Nb2CrRu (space group P4/mmm), (110) surface, 4.4 Å film by MACE-MPA-0 (machine-learned potential) -> surface energy 2.00 J/m²
PdNi2 (space group P-3m1), (10-10) surface, 4.5 Å film by EAM (force field) -> surface energy 1.76 J/m²
Pd2NiSb6 (space group P-31m), (11-20) surface, 13.2 Å film by PBEsol -> surface energy 0.81 J/m²
BaGa (space group P6_3/mmc), (11-20) facet, 16.8 Å film by PBEsol -> surface energy 0.58 J/m²
MoCr4 (space group I4/m), (110) surface, 9.1 Å film by LDA -> surface energy 3.91 J/m²
TiVO4 (space group Pmc21), (110) surface, 10.4 Å film by r2SCAN -> surface energy 0.50 J/m²
MgLaCu2Ga2 (space group P-3m1), (11-20) facet, 8.5 Å film by BLYP (remark: doubtful: it includes the strain energy of another functional's geometry) -> surface energy 0.88 J/m²
Hg3Zn2Te5 (space group C2), (1 0 0) facet, 20.0 Å film by PBEsol -> surface energy 0.46 J/m²
FeNiSe4 (space group P2_1/c), (0 0 1) facet, 11.5 Å film by LDA (remark: doubtful: it includes the strain energy of another functional's geometry) -> surface energy 0.75 J/m²
MoIr (space group P4/mmm), (1 1 0) facet, 9.7 Å film by HSE06 (remark: doubtful: it includes the strain energy of another functional's geometry) -> surface energy 3.60 J/m²
Pb7Se6Te (space group C2/m), (1 0 0) facet, 13.6 Å film by PET-OMAD-S (machine-learned potential) -> surface energy 0.30 J/m²
cadmium metastannate (CdSnO3) (space group Pnma), (0 0 1) facet, 11.0 Å film by r2SCAN -> surface energy 1.37 J/m²
half-Heusler ZrIrAs (space group F-43m), (110) surface, 8.6 Å film by HSE06 (remark: doubtful: it includes the strain energy of another functional's geometry) -> surface energy 1.86 J/m²
Ba2CaReO6 (space group I4/m), (100) surface, 11.8 Å film by r2SCAN+SOC (remark: doubtful: it includes the strain energy of another functional's geometry) -> surface energy 1.07 J/m²
YAuO2 (space group P6_3/mmc), (10-10) facet, 15.3 Å film by PBEsol -> surface energy 0.74 J/m²
LiC2HO2 (space group P-1), (0 1 0) facet, 9.4 Å film by PBEsol -> surface energy 0.29 J/m²